Calculated properties

the polar Pca2₁ phase of Hf0.5Zr0.5O2 with 12.5 cat.% La and 12.5 cat.% Ta (0 GPa, one Hf12Zr12La4Ta4O64 quasirandom supercell, spatially uniform +P to −P switching, cross-plane oxygen motion through Pbcm) was studied in r²SCAN+rVV10 (remark: not checked against measurements; the polar phase is strongly distorted), where its polarization switching barrier equals 125.9 meV per formula unit, its energy difference between the reversed and initial states at fixed dopant positions equals 5.3 meV per formula unit and its Psp (half the switching charge along c) equals 77.0 μC/cm².
Aluminum substituting for hafnium adjacent to aluminum substituting for hafnium in monoclinic hafnium dioxide (space group P21/c) (charge -2, atom: Al with 6 O at 1.87 to 2.21 Å, part of the defect) was studied in r²SCAN ΔSCF (remark: such values missed their lab check, which had only other elements), where its Al 2p core-level binding energy shift relative to substitutional Al on the Hf site in charge state -1 equals -0.45 eV, its Al 2p initial-state CLS vs. Al_Hf (q = -1) equals -0.48 eV and its final-state contribution to the Al 2p core-level shift relative to Al on the Hf site in charge state -1 equals 0.03 eV.
orthorhombic tungsten hexafluoride was studied in optB88-vdW//rev-vdW-DF2 (remark: not checked against measurements; has imaginary modes), where its ΔHf(298 K) from W(s) and F2(g, 1 bar), harmonic approximation equals -2.825 eV/atom.
Within HSE06 on r²SCAN geometries, an In atom (bonded to 6 O; 3.91 Å from the defect) at interstitial H (charge -1; as H on metal; nearest metals In at 1.8 Å, In at 1.9 Å, Zn at 2.2 Å, Zn at 2.9 Å and Zn at 3.2 Å) in amorphous In-Ga-Zn oxide (In:Ga:Zn = 1:1:2) (remark: such values missed their lab check, which had only other elements; a learned potential made the glass; usually not the lowest form at this charge; includes a lasting rearrangement of the glass) is found to have a ¹¹⁵In nuclear quadrupole coupling constant (C_Q) of -208 MHz.